DFT results

r²SCAN+rVV10 gives La₆P₄Si(010) (Cmcm) (terminated by 2 La over La) an E_vac − EF of 3.06 eV.
HSE06 hybrid DFT gives Ag₂Br₈Th (C2/m) a theoretical electronic band gap of a single layer of 2.80 eV.
r2SCAN meta-GGA predicts that IrNi₈(301) (I4/mmm) (terminated by IrNi8 over IrNi8) has a μ_loc (topmost Ni atoms) of 0.89 μB and a μ_loc (topmost Ir atoms) of 0.85 μB.
r²SCAN+rVV10 gives Pb2CdO2F2 (C2/m) a theoretical electronic band gap of a single layer of 3.88 eV and a theoretical monolayer band gap with spin-orbit coupling of 3.76 eV.
r²SCAN+rVV10 with HSE06 band edges gives a manganese-for-aluminum substitution (MnAl) in Al₂As₃K₃ (P2₁/m) a number of singly occupied orbitals in the +1 charge state of 3, a number of singly occupied orbitals in the 0 charge state of 4 and a number of singly occupied orbitals in the -1 charge state of 5.
r2SCAN meta-GGA gives B₄CaO₁₂Sc₃(101̄1) (R32) (terminated by a half layer of O over O and Sc and, on the other side, terminated by a half layer of O over O and O) a mean specific surface energy of 0.64 J/m2 and an isotropic part of the mean tensile surface stress of 1.6 N/m.
r2SCAN meta-GGA predicts that a pair of In_Zn and Zn_In antisite defects in Ba₃In₂O₁₁Zn₅ (F4̄3m) (charge: 0) has a formation energy of a pair of neighbouring anti-site defects of 1.57 eV.
DD-RSH-CAM predicts that interstitial hydrogen (Hᵢ) in Se₄Tl₃V (I4̄3m) has a (+1/0) defect level above the top of the valence band of 0.56 eV and a (+1/0) defect level below the bottom of the conduction band of 2.03 eV.
HSE06 hybrid DFT gives a chemically disordered alloy of GaP₀.₀₇₇N₀.₉₂₃ (F4̄3m) a theoretical energy gap including spin-orbit interaction of 2.07 eV.
r²SCAN+rVV10 gives a chemically disordered alloy of Y₀.₅La₀.₅AgSb₂ (P4/nmm) a mean atomic volume of 25.3 Å³ per atom.
r2SCAN meta-GGA predicts that a dilute Hf solute on Ti's site in Ti4ON3 (Pm-3m) has an enthalpy of solution at saturation of 1.47 eV, a solute relaxation volume of 5.3 Å³ per solute atom and a strongest impurity–vacancy binding energy (vacancy on a neighbouring site) of 0.14 eV.
r2SCAN meta-GGA gives the (10-10) surface of SmPdP (P63/mmc) (ending in PdP over 2 Sm) an azimuthally averaged tensile surface stress of 1.6 N/m.
DD-RSH-CAM predicts that interstitial H in Ga2GeO5 (Cmcm) has a (+1/-1) defect level above the top of the valence band of 5.62 eV and a (+1/-1) defect level below the bottom of the conduction band of 0.49 eV.
r2SCAN meta-GGA predicts that the (111) surface of Heusler Pd2TiSn (Fm-3m) (ending in half a plane of Sn over Pd) has an E_vac − EF of 4.77 eV.
HSE06 hybrid DFT gives La₅Mo₂O₁₂(010) (P1) (terminated by O (out of 4 O) over LaMo₂O₄, from the bulk band edges) an EA of 3.62 eV.
r²SCAN with HSE06 band edges gives a gallium self-interstitial (Gaᵢ) in rhombohedral F₃Ga (remark: further charges may be stable) a (+3/+1) defect level above the top of the valence band of 5.40 eV and a (+3/+1) defect level below the bottom of the conduction band of 2.35 eV.
r2SCAN meta-GGA predicts that a chemically disordered alloy of Mn₀.₀₆₇Al₀.₉₃₃As (F4̄3m) has an average Al–As nearest-neighbor distance of 2.46 Å and an average Mn–As nearest-neighbor distance of 2.49 Å.
r2SCAN meta-GGA gives the (010) surface of Sc3IrZn2 (Cmmm) (ending in Zn over Sc) an azimuthally averaged tensile surface stress of 1.1 N/m.
r²SCAN with HSE06 band edges predicts that a magnesium-for-lithium substitution (MgLi) in LiO₃Ta (Pnma) (in the growth regime where the defect forms most readily) (remark: further charges may be stable) has a defect formation energy with EF halfway between the VBM and CBM of -1.36 eV.
r²SCAN+rVV10 predicts that the (103) surface of BaMnBiF (P4/nmm) (ending in Ba over MnBiF, from the bulk band edges) has an EA of 2.42 eV.
r²SCAN+rVV10 gives Te₂Y(001) (P4/nmm) (terminated by a half layer of Te over Y) an E_vac − EF of 5.75 eV.
r²SCAN with HSE06 band edges gives a vacant magnesium site (VMg) in As₄Mg (P4₁2₁2) (remark: further charges may be stable) a number of singly occupied orbitals in the 0 charge state of 0.00, a number of singly occupied orbitals in the -1 charge state of 1 and a number of singly occupied orbitals in the -2 charge state of 0.00.
r²SCAN with HSE06 band edges predicts that interstitial lithium (Liᵢ) in AlF₃ (Cmcm) has a number of singly occupied orbitals in the +1 charge state of 0.00 and a number of singly occupied orbitals in the 0 charge state of 1.
r²SCAN+rVV10 with HSE06 band edges predicts that a vacant mercury site (VHg) in stannite-type Cu₂HgSiTe₄ has a (0/-1) defect level above the top of the valence band of 0.02 eV, a (0/-1) defect level below the bottom of the conduction band of 0.82 eV, a (-1/-2) defect level above the top of the valence band of 0.10 eV and a (-1/-2) defect level below the bottom of the conduction band of 0.75 eV.
HSE06 hybrid DFT predicts that the complex formed by a carbon-for-gallium substitution and a lithium-for-gallium substitution (CGa–LiGa) in wurtzite GaN has a binding energy of the complex for (C_Ga-Li_Ga)• from C_Ga• + Li_Ga× (positive = bound) of 1.51 eV, a binding energy of the complex for (C_Ga-Li_Ga)× from C_Ga• + Li_Ga′ (positive = bound) of 1.70 eV and a binding energy of the complex for (C_Ga-Li_Ga)′ from C_Ga• + Li_Ga′′ (positive = bound) of 1.49 eV.
HSE06 hybrid DFT gives a carbon-for-nitrogen substitution (CN) in BaN₂Zr (P4/nmm) (Wyckoff position 2a (0.75, 0.25, 0)) a (0/-1) defect level above the top of the valence band of 0.47 eV and a (0/-1) defect level below the bottom of the conduction band of 1.60 eV.
r2SCAN meta-GGA predicts that the (100) surface of Pr11Ni4In9 (Cmmm) (ending in 2 In (out of Ni2In2) over 2 Pr, Pr, 2 Ni (out of Ni2In2) and 2 In) has a perpendicular relaxation of the outermost indium atoms away from the slab's central plane of -0.23 Å.
HSE06 hybrid DFT gives a lanthanum-for-barium substitution (LaBa) in Ba₂HfS₂Se₂ (I4/mmm) a (+1/0) defect level above the top of the valence band of 1.41 eV and a (+1/0) defect level below the bottom of the conduction band of 0.00 eV.
DD-RSH-CAM predicts that a vacant oxygen site (VO) in sillimanite (Al₂O₅Si) (Wyckoff 4c, x = 0.0, y = 0.25, z = 0.52) (remark: further charges may be stable) has a (+2/0) defect level above the top of the valence band of 5.64 eV and a (+2/0) defect level below the bottom of the conduction band of 3.91 eV.
r²SCAN+rVV10 gives CuTe (Pmmn) an energy of exfoliation of 21.2 meV Å⁻², an E_exfol/atom of 68 meV atom⁻¹, a single-layer electronic density of states at the Fermi energy of 0.31 per eV per atom, a work function of the layer of 4.66 eV and a single-layer thickness (outermost atoms, center to center) of 3.82 Å.
r²SCAN+rVV10 predicts that the (10-11) surface of Na2Se2 (P63/mmc) (ending in half a plane of Na over Na and Se) has a surface energy per unit area of 0.44 J/m2.
r2SCAN meta-GGA gives a neutral Ru vacancy in SrRuO3 (C2221) (Ru-rich) a defect formation enthalpy ΔHf of 1.25 eV.